First-principles data

r²SCAN gives Ga$_3$AlN$_4$ (I-42m) a frequency of the lowest Γ-point optical mode (negative values denote imaginary frequencies) of 209.4 1/cm, a direction-averaged lattice contribution to the thermal conductivity at 300 K of 118.3 W/mK, an in-plane (⊥ c) lattice thermal conductivity at 300 K of 118.8 W/mK, a c-axis lattice thermal conductivity at 300 K of 117.4 W/mK and an average lattice thermal conductivity of the isotopically pure crystal at 300 K of 129.8 W/mK. r2SCAN+D3(BJ) gives delta-Sb$_2$Te a frequency of the lowest Γ-point optical mode (negative values denote imaginary frequencies) of 24.22 1/cm. r2SCAN+D3(BJ) predicts that KHF$_2$ (R-3m) has a frequency of the lowest Γ-point optical mode (negative values denote imaginary frequencies) of 138.5 1/cm, an average high-frequency dielectric constant of 1.678, a zero-frequency electronic refractive index (directional average) of 1.295 and a refractive index difference n$_e$ − n$_o$ of 0.044. Experiment gives KHF2 (I4/mcm) a refractive index of 1.327 (at 589 nm, least principal value). HISS gives NaBZrO4 (I-4) a frequency of the lowest Γ-point optical mode (negative values denote imaginary frequencies) of 128.3 1/cm. SevenNet-0 (machine-learned potential) gives Sr$_2$LuAsO$_6$ (C2/m) a frequency of the lowest Γ-point optical mode (negative values denote imaginary frequencies) of 20.88 1/cm. PET-OMAD-S (machine-learned potential) predicts that Ge3SiC4 (Pm) has a frequency of the lowest Γ-point optical mode (negative values denote imaginary frequencies) of 114.2 1/cm. HSE gives beta-V$_2$N (P-31m) a frequency of the lowest Γ-point optical mode (negative values denote imaginary frequencies) of 215.5 1/cm. GGA-PBEsol gives CsCl-type KH (Pm-3m) (-1.2% isotropic strain within the (001) plane) a frequency of the lowest Γ-point optical mode (negative values denote imaginary frequencies) of 447.3 1/cm, an average high-frequency dielectric constant of 3.260, a zero-frequency electronic refractive index (directional average) of 1.806 and a refractive index difference n$_e$ − n$_o$ of 0.004. Experiment gives unstrained KH (Fm-3m) a refractive index of 1.453 (at 589 nm, 298 K). r²SCAN predicts that In$_4$Ga$_2$P$_3$As$_3$ (P3m1) (at p = 2 GPa) has a frequency of the lowest Γ-point optical mode (negative values denote imaginary frequencies) of 31.63 1/cm. MEAM (force field) gives CoNi$_5$ (P4/mmm) (+1.6% strain along the [110] axis, no transverse cell relaxation) a frequency of the lowest Γ-point optical mode (negative values denote imaginary frequencies) of 104.8 1/cm. HSE predicts that Ti$_4$NbWAl$_6$ (C2/m) has a frequency of the lowest Γ-point optical mode (negative values denote imaginary frequencies) of 35.90 1/cm. CHGNet 0.3.0 (machine-learned potential) predicts that CoGe$_2$ (Cmce) (sheared by +3.6% between the [001] and [100] axes) has a frequency of the lowest Γ-point optical mode (negative values denote imaginary frequencies) of 45.69 1/cm. EAM (force field) predicts that hexagonal close-packed Ti (+2.4% (10-10) biaxial strain, out-of-plane dimension fixed) has a frequency of the lowest Γ-point optical mode (negative values denote imaginary frequencies) of 141.2 1/cm. r²SCAN predicts that Cs$_3$CdH$_5$ (I4/mcm) has a frequency of the lowest Γ-point optical mode (negative values denote imaginary frequencies) of 27.26 1/cm, an average high-frequency dielectric constant of 3.084, a zero-frequency electronic refractive index (directional average) of 1.756 and a refractive index difference n$_e$ − n$_o$ of 0.027. MACE-MPA-0 (machine-learned potential) gives C54 NbSi$_2$ (Fddd) a frequency of the lowest Γ-point optical mode (negative values denote imaginary frequencies) of 176.4 1/cm. GGA-PBEsol gives LaNiZnAl (R3m) a frequency of the lowest Γ-point optical mode (negative values denote imaginary frequencies) of 111.3 1/cm, a phonon-limited basal-plane resistivity at 300 K of 48.27 μΩ cm, a c-axis ρ$_e$-ph at 300 K of 132.5 μΩ cm, a λ$_e$-ph of 0.878 and a conduction-electron mean free path at 300 K of 3.568 nm. GGA-PBEsol gives Nb$_2$RuAg (P4/mmm) a frequency of the lowest Γ-point optical mode (negative values denote imaginary frequencies) of 120.2 1/cm. HSE12 gives Fe$_2$Ge (P6$_3$/mmc) (remark: doubtful) a frequency of the lowest Γ-point optical mode (negative values denote imaginary frequencies) of -281.9 1/cm. vdW-DF3-opt2 gives Sc$_3$Te$_2$Se (P-3m1) (-4.5% axial strain in the [0001] direction) a frequency of the lowest Γ-point optical mode (negative values denote imaginary frequencies) of 103.6 1/cm. GGA-PBEsol gives LaLuCu$_2$O$_4$ (P-3m1) a frequency of the lowest Γ-point optical mode (negative values denote imaginary frequencies) of 24.31 1/cm. PET-OMat-S (machine-learned potential) predicts that WNb$_2$AlC$_2$ (P3m1) has a frequency of the lowest Γ-point optical mode (negative values denote imaginary frequencies) of 51.21 1/cm. GGA-PBEsol predicts that In$_2$Al$_5$As$_5$Bi$_2$ (R3m) has a frequency of the lowest Γ-point optical mode (negative values denote imaginary frequencies) of 22.94 1/cm, a direction-averaged lattice contribution to the thermal conductivity at 300 K of 7.917 W/mK, an in-plane (⊥ c) lattice thermal conductivity at 300 K of 9.717 W/mK, a c-axis lattice thermal conductivity at 300 K of 4.317 W/mK and an average lattice thermal conductivity of the isotopically pure crystal at 300 K of 7.919 W/mK. r2SCAN+D3(BJ) predicts that HfMoS$_3$Te (P3m1) (at p = 2 GPa) has a frequency of the lowest Γ-point optical mode (negative values denote imaginary frequencies) of 28.12 1/cm. HISS gives SrZn$_2$In (F-43m) (in the unit cell of SrMg$_2$In) a frequency of the lowest Γ-point optical mode (negative values denote imaginary frequencies) of 35.68 1/cm. r²SCAN gives InGaAlBAs$_4$ (I-4) (in the unit cell of InGaAlBP$_4$) a frequency of the lowest Γ-point optical mode (negative values denote imaginary frequencies) of 75.65 1/cm. GGA-PBEsol gives BaGeO$_3$ (R-3) (+0.5% isotropic strain within the (11-20) plane) a frequency of the lowest Γ-point optical mode (negative values denote imaginary frequencies) of 92.40 1/cm, an average high-frequency dielectric constant of 4.216 and a zero-frequency electronic refractive index (directional average) of 2.053. Measurements on unstrained BaGeO3 (hexagonal) find a refractive index of 1.678 (at 589 nm, least principal value). LDA predicts that SrAu2 (Fd-3m) has a frequency of the lowest Γ-point optical mode (negative values denote imaginary frequencies) of 61.48 1/cm. PET-OMAD-S+D3(BJ) (machine-learned potential) predicts that NaLiSe (F-43m) has a frequency of the lowest Γ-point optical mode (negative values denote imaginary frequencies) of 217.8 1/cm. optB88-vdW gives CsCN (Pmmn) a frequency of the lowest Γ-point optical mode (negative values denote imaginary frequencies) of 32.26 1/cm. GGA-PBEsol gives Mn$_2$Ge (P6$_3$/mmc) (sheared by +1.5% between the [0001] and [11-20] axes) a frequency of the lowest Γ-point optical mode (negative values denote imaginary frequencies) of -55.83 1/cm. r2SCAN+D3(BJ) gives HfV2S4Se2 (P-3m1) a frequency of the lowest Γ-point optical mode (negative values denote imaginary frequencies) of 24.19 1/cm. GGA-PBEsol predicts that Ga$_3$AlP$_2$Sb$_2$ (R3m) (+1.2% axial strain in the [11-20] direction) has a frequency of the lowest Γ-point optical mode (negative values denote imaginary frequencies) of 38.59 1/cm.